We ran WC on anti-CdI2-type ditantalum carbide and found that its D(E) averaged from about 0.2 eV below to about 0.2 eV above EF is 0.235 states/eV per atom.